First-principles data

Formula; Symmetry; Method; Remark; Result
RbKAuP; Ama2; BEEF-vdW; doubtful; hole conductivity effective mass (directional harmonic mean) 1.603 m0
Al₃PAs₂; I4̄m2; mTASK; -; hole conductivity effective mass (directional harmonic mean) 0.339 m0
Fr₂CaZnI₆; P3̄m1; HLE16; -; hole conductivity effective mass (directional harmonic mean) 1.726 m0
InSnIBr2; C2/m; PBEsol; -; "hole conductivity effective mass (directional harmonic mean) 0.529 m0; modulus of rigidity (Hill average) 5.41 GPa; Young's modulus E in the Hill approximation 14.07 GPa; highest phonon frequency at q = 0 for the cell used in the calculation 154.7 cm⁻¹; ΔH_mix relative to InSnI₃ (C2/m) and InSnBr₃ (C2/m) 2.683 meV atom⁻¹; νH 0.301"
Ca₃SiF₂; Cmcm; r2SCAN; doubtful; hole conductivity effective mass (directional harmonic mean) 0.517 m0
CaO₃; Aea2; r2SCAN; -; hole conductivity effective mass (directional harmonic mean) 1.981 m0
Ba₄O₃F₂; C2/m; PBEsol; doubtful: two programs disagree under PBEsol; hole conductivity effective mass (directional harmonic mean) 3.039 m0
MgZrSiO₅; Cc; PBEsol; doubtful; hole conductivity effective mass (directional harmonic mean) 4.093 m0
Na₂Mg₂SbBi; P4mm; r2SCAN; -; hole conductivity effective mass (directional harmonic mean) 0.370 m0
In3GaS4; Cmcm; r2SCAN; -; hole conductivity effective mass (directional harmonic mean) 0.571 m0
SrVAsO₆; P312; TASK; doubtful; hole conductivity effective mass (directional harmonic mean) 7.577 m0
La2ScSbTe6; Cm; r2SCAN+D3(BJ)-ATM; doubtful; hole conductivity effective mass (directional harmonic mean) 1.127 m0
Al₂NP; Pmn2₁; mBJ; doubtful; hole conductivity effective mass (directional harmonic mean) 0.456 m0
ordered In₀.₅Al₀.₅As₀.₂₅Sb₀.₇₅; Pmm2; LDA; -; hole conductivity effective mass (directional harmonic mean) 0.085 m0
RbAg₂Cl₃; Immm; LDA; -; hole conductivity effective mass (directional harmonic mean) 0.875 m0
In5Ga2P7; I-4m2; AK13; -; hole conductivity effective mass (directional harmonic mean) 0.284 m0
Ag₂AsPN₄; I4̄; HSE06; doubtful; hole conductivity effective mass (directional harmonic mean) 1.347 m0
YNbO₄; I4₁/amd; PBEsol; -; "hole conductivity effective mass (directional harmonic mean) 1.496 m0; modulus of rigidity (Hill average) 42.45 GPa; Young's modulus E in the Hill approximation 115.3 GPa; elastic stiffness c11 234.3 GPa; elastic stiffness c12 70.25 GPa"
KCuS; Pnma; r2SCAN+SOC; doubtful; hole conductivity effective mass (directional harmonic mean) 0.983 m0
LiFeO₃; R3̄; LDA+U; -; "hole conductivity effective mass (directional harmonic mean) 2.588 m0; maximum local spin moment 2.669 μ_B"
ordered Mg₀.₂₅Zn₀.₅Cd₀.₂₅S₀.₂₅Te₀.₇₅; Pm; r2SCAN; -; "hole conductivity effective mass (directional harmonic mean) 0.301 m0; highest phonon frequency at q = 0 for the cell used in the calculation 331.4 cm⁻¹; ΔH_mix relative to MgZn₃STe₃ (Pm) and MgCd₃STe₃ (Pm) -17.41 meV atom⁻¹"
Fr₂PI₅; I4mm; PBEsol; -; "hole conductivity effective mass (directional harmonic mean) 1.487 m0; modulus of rigidity (Hill average) 4.99 GPa; Young's modulus E in the Hill approximation 12.70 GPa; elastic stiffness c11 13.46 GPa; elastic stiffness c12 5.23 GPa; elastic stiffness c13 8.18 GPa"
Ag2HgSiS3Se; Cm; r2SCAN+D3(BJ)-ATM; -; hole conductivity effective mass (directional harmonic mean) 0.939 m0
Ba₂GeO₄; Ama2; LDA; doubtful; hole conductivity effective mass (directional harmonic mean) 2.521 m0
ReSSe; F4̄3m; LAK; -; hole conductivity effective mass (directional harmonic mean) 0.551 m0
Lu₂Ge₂O₇; C2/m; SCAN+rVV10; doubtful; hole conductivity effective mass (directional harmonic mean) 2.593 m0
Y2InGaN4; Amm2; r2SCAN+D3(BJ); -; "hole conductivity effective mass (directional harmonic mean) 1.689 m0; highest phonon frequency at q = 0 for the cell used in the calculation 603.8 cm⁻¹"
AlSnO3; P-31m; PBEsol; -; "hole conductivity effective mass (directional harmonic mean) 0.480 m0; modulus of rigidity (Hill average) 46.19 GPa; Young's modulus E in the Hill approximation 121.4 GPa; elastic stiffness c11 235.6 GPa; elastic stiffness c12 78.13 GPa"
GaAlSe₃; Cc; PBEsol; doubtful; hole conductivity effective mass (directional harmonic mean) 0.485 m0
NaSr₂AcTeSe₃; Pm; r2SCAN; doubtful; hole conductivity effective mass (directional harmonic mean) 0.713 m0
KSnFI₂; P2₁/m; rVV10; -; "hole conductivity effective mass (directional harmonic mean) 0.907 m0; modulus of rigidity (Hill average) 8.23 GPa; Young's modulus E in the Hill approximation 21.22 GPa; νH 0.289"
YH₂S₂Cl; P2₁/m; PBEsol; -; "hole conductivity effective mass (directional harmonic mean) 0.870 m0; highest phonon frequency at q = 0 for the cell used in the calculation 2544 cm⁻¹"